Simulation summary

A Ga atom (bonded to 4 O at 1.83 to 1.89 Å) (the lower in coupling of 2 such) in amorphous indium-gallium oxide (1:1 In:Ga) (pristine, quenched model 8) was studied in HSE06 on r²SCAN geometries (remark: such values missed their lab check; a learned potential made the glass; the sign means little, as η is near 1), where its C_Q (e²qQ/h) of ⁷¹Ga equals -16.7 MHz.
A surface Rh atom (bonded to 9 Rh, and to Cl of the adsorbate; level with the adsorbate-free surface's top heavy atom; one of 6 alike) beside reacted WOCl4 (split into Cl2OW (on Rh) and 2 × Cl (on Rh)) on pristine Rh(111) (surface coverage 1.01 nm⁻²) was studied in r²SCAN+rVV10 (remark: other products may be lower), where its minimum Rh–Rh bond length equals 2.61 Å, its maximum Rh–Rh bond length equals 2.76 Å and its bond length between surface Rh and adsorbate Cl equals 2.42 Å.
Within DFT (r2SCAN), Al replacing one Si atom near the interface of the SiO2/Si(001) stack after H addition (located in Si, interface 1 at a distance of 3.6 Å) (remark: one site in one model; not checked against measurements) is found to have an energy of passivation with H2 molecules as the source or sink of atoms (EF midway between the Si VBM and CBM, negative if exothermic) of 0.25 eV.
H interstitial in amorphous InGaZnO4 (cooling rate 3 K/ps) (168-atom cell, configuration 7, Fermi energy at the conduction band edge, ½H2 reference) was studied in HISS (remark: a learned potential made the glass; not checked against measurements), where its E_form at the most stable site (OH beside 2 trapped e⁻, q = -1) equals -0.23 eV.
The 54 In atoms in amorphous indium-gallium oxide (3:1 In:Ga) (pristine, quenched model 6) was studied in DFT (r2SCAN) (remark: such values missed their lab check, which had only other elements; a learned potential made the glass), where its mean absolute ¹¹⁵In quadrupolar coupling constant C_Q over all sites equals 203 MHz, its mean abs(C_Q) of ¹¹⁵In (25 sites, In–O CN = 5) equals 236 MHz and its mean abs(C_Q) of ¹¹⁵In (27 sites, In–O CN = 6) equals 167 MHz.
Within hybrid DFT (HSE06), H in an interstitial position complexed with W replacing Hf in baddeleyite-type hafnium oxide (charge +1, spin 1, about C1 symmetry, nucleus: O with 1 W at 2.01 Å and 2 Hf at 2.07 to 2.16 Å, 2.01 Å from the atom with the most spin) is found to have an isotropic ¹⁷O hyperfine constant A_iso of -0.53 MHz, an axial component of the ¹⁷O hyperfine tensor, (A∥ − A_iso)/2 of -2.86 MHz, an oxygen-17 quadrupole coupling constant (QCC) of -2.35 MHz, an EFG asymmetry (Vxx − Vyy)/Vzz of 0.65, a spin density integrated over the atom's Voronoi cell of 0.069 electrons and a spin-up minus spin-down p occupation in the atom's PAW sphere of 0.021 electrons.
Within ωB97M-V/C-PCM//B3LYP-D4, the aqueous cleavage of the In-O bond of In(OH)2(H2O)-OIn(OH)2(H2O) (a cluster model of In2O3) by HF2⁻ with NH4⁺ (3 further explicit waters, etchant at 1 mol/L, its parts already together, a path on which the metal first binds the new group) (remark: this method missed its lab check; the change with temperature is unreliable; the metal has fewer neighbors than in many solids, so may react far more easily than its film; the metal may hold too few waters; ωB97M-V's barriers on metals are below measured ones; forms with a further bridge, which can be much lower, were left out) is found to have a log10 of the per-bond transition state theory rate in s⁻¹ at 80 °C with 1 M preformed etchant complex of 3.2.
Ru (ruthenium) in Fm-3m, no. 225 (shear plane (001), shear direction [110], remaining stresses zero) was studied in RPBE (remark: past the first instability in r2SCAN), where its τ_true at shear strain γ = 7% equals 15.7 GPa, its τ_true at shear strain γ = 10.5% equals 22.2 GPa, its τ_true at shear strain γ = 14% equals 27.4 GPa, its τ_true at shear strain γ = 17.5% equals 31.1 GPa, its τ_true at shear strain γ = 21% equals 32.8 GPa and its τ_true at shear strain γ = 24.5% equals 32.0 GPa.